Computed values

Within r²SCAN, cubic RbFeN2 (Fd-3m) is found to have a net moment of 0.0 μB per atom.